Calculated properties

| crystal | system | theory | remark | C_Q (e²qQ/h) of ⁶⁷Zn [MHz] | η (EFG) |
|---|---|---|---|---|---|
| InGaZnO4 in the amorphous state | Zn atom (bonded to 4 O; 3.60 Å from the defect) at an O vacancy holding one H (charge -1; as H on metal; the missing O was bonded to 1 In, 1 Ga and 1 Zn; nearest metals Ga at 1.8 Å, Zn at 2.1 Å, In at 2.6 Å, Zn at 2.7 Å and Zn at 3.3 Å) | r2SCAN | such values missed their lab check; a learned potential made the glass; it may ionize in a larger cell; metals trap two of the electrons, and in HSE06 such forms are almost never as stable as charge +1; includes a lasting rearrangement of the glass | 17.4 | 0.49 |